strontium nickel copper phosphide Sr₂NiCuP₂ (P-6m2) / PET-OMat-S (machine-learned potential) / K0: 69 GPa
ZrCoGa (P-62m) / MACE-MPA-0 (machine-learned potential) / volume per atom: 15.6 Å³ per atom
TiPtS₂Se₂ (Pm), neutral sulfur vacancy (next to 1 Pt and 2 Ti), 24-atom supercell / r2SCAN+rVV10 / maximum host-atom displacement: 0.612 Å
HgZnSeTe (P3m1), (11-20) surface, 8.6 Å film / PBEsol / specific surface energy: 0.15 J/m2
V-Fe compound V₁₁Fe (Immm) / SevenNet-l3i5 (machine-learned potential) / volume per atom: 13.3 Å³ per atom
W3Mo5N4 (Pmm2), neutral Mo vacancy (site 2 of 5), 24-atom cell / PBEsol / density of states within about 0.4 eV of the Fermi energy: 0.524 states/eV per atom
MnNiSn (F-43m), Al substituting for Ni, 1 in 8 / PBEsol / lattice parameter a: 5.847 Å / ⟨dNN⟩ (dopant site, 8-fold coordination): 2.666 Å / relative variation of the volume per atom: 3.338 %
MgZnSSe (Cm) / r2SCAN / volume per atom: 22.7 Å³ per atom